Simulation summary

Formula, Method, Remark, Result
K₂O(111) covered by hexagonal C(0001), r2SCAN+rVV10, this method failed a lab check: work of separation, ideal work of separation 0.364 J/m²
CaS(100) covered by CoGa(110), r2SCAN+rVV10, this method failed a lab check: work of separation, ideal work of separation 0.747 J/m²
KHoS₂(10-14) covered by CaSe(100), r2SCAN+rVV10, -, ideal work of separation 1.05 J/m²; shortest interatomic distance across the interface 2.82 Å; interface dipole potential 0.276 eV
NaBr(100) covered by BaAg₅(0001), r2SCAN+rVV10, this method failed a lab check: work of separation, ideal work of separation 0.379 J/m²
Ag(001) in contact with rock salt-type TiN(110), r2SCAN+rVV10, -, ideal work of separation 1.93 J/m²; work of adhesion (limited to the metal's work of cohesion) 1.93 J/m²; equilibrium wetting angle θ_eq 60.6 deg; interfacial distance 2.35 Å
"Ca₂SnO₄(010) covered by NaI(110), coincidence cell 2", r2SCAN+rVV10, -, ideal work of separation 0.615 J/m²; shortest interatomic distance across the interface 2.27 Å; interface dipole potential 1.46 eV
ZnTe(110) covered by Ti(0001), r2SCAN+rVV10, this method failed a lab check: work of separation, ideal work of separation 2.23 J/m²
"Bi₂Te₂S(0001) covered by ZnTe(111)A, coincidence cell 2", r2SCAN+rVV10, -, ideal work of separation 0.351 J/m²; shortest interatomic distance across the interface 3.03 Å; interface dipole potential 0.364 eV
V(110) on YOF(0001) (rhombohedral oxyfluoride structure), r2SCAN+rVV10, this method failed a lab check: a work of adhesion's change between two substrates, ideal work of separation 0.700 J/m²; work of adhesion (limited to the metal's work of cohesion) 0.703 J/m²; equilibrium wetting angle θ_eq 139 deg
CsPbF₃(100) covered by BaS(100), r2SCAN+rVV10, -, ideal work of separation 0.441 J/m²; shortest interatomic distance across the interface 2.68 Å; interface dipole potential 1.46 eV
I4/m Nb21S8(100) on Fm-3m BaSe(100), r2SCAN+rVV10, this method failed a lab check: work of separation, ideal work of separation 0.992 J/m²
"Fm-3m VN(100) on I41/amd Mo2N(100), fit 2", r2SCAN+rVV10, -, ideal work of separation 3.61 J/m²; shortest interatomic distance across the interface 2.10 Å; contact potential difference Φ(VN) − Φ(Mo₂N) -0.304 eV